At the DFT-r2SCAN level, an In atom (neighbours O at 2.03, 2.10, 2.12, 2.15 and 2.21 Å; nearest metal Ga at 2.91 Å; 3.0 Å from the defect) at an O vacancy (charge +1; the missing O was bonded to 3 In and 1 Ga; nearest metals Ga at 2.2 Å, In at 2.3 Å, In at 2.4 Å, In at 2.8 Å and In at 3.0 Å) in amorphous InGaZnO4 of low density (5.53 g/cm³) (remark: not checked against measurements; a learned potential made the glass; this method's Ga and In couplings were 30 to 70% too small in two measured radicals; the isotropic part lacks core polarization; this form is never the stable one in HSE06) shows a ¹¹⁵In hyperfine tensor average (Axx + Ayy + Azz)/3 of -27.1 MHz, a principal value of A(¹¹⁵In) with the smallest magnitude of -26.6 MHz, a principal hyperfine parameter Aii of ¹¹⁵In (second largest in magnitude) of -26.9 MHz and a ¹¹⁵In hyperfine coupling tensor principal component (largest in magnitude) of -27.7 MHz.